Calculated properties

compound, system, method, remark, IR intensity per cell with the field normal to the surface [km/mol]
α-cristobalite SiO2(101) with 4.9 single silanols per nm², "band of the rock of CH3 bonded to C (the lower in wavenumber of 2 such; 2 modes per cell) at the reacting site after the step O-H* + Hf(MeCp)2Me(OMe) → O-Hf(MeCp)2Me* + MeOH, 1.6 nm² cell", r2SCAN+rVV10, not checked against measurements; the product may have lower forms, 1.6